Q: What does DFT (PBEsol) give for the band of the antisymmetric C-H stretch of CH3 bonded to Si (6 modes per cell) at the reacting site after the step O-H* + SiMe3(NMe2) → O-SiMe3* + HNMe2 on Si(100)-(2×1), with one OH and one H on each dimer, and every OH on the same side of the row (1.2 nm² cell) (remark: not checked against measurements; the product may have lower forms; rough, from few k-points)?
A: The sum of the two in-plane components of the infrared intensity per cell is 22 km/mol.

Task: estimate the rev-vdW-DF2 result for the band of the antisymmetric deformation of CH3 bonded to Ga (4 modes per cell) at the reacting site after the step O-H* + GaMe3 → O-GaMe2* + CH4 on low-cristobalite SiO2(101) (single-silanol coverage: 4.9 nm⁻²) (lateral cell size 1.6 nm²) (remark: not checked against measurements; the product may have lower forms).
Answer: absolute IR intensity A per cell (E-field perpendicular to the surface) 4.0 km/mol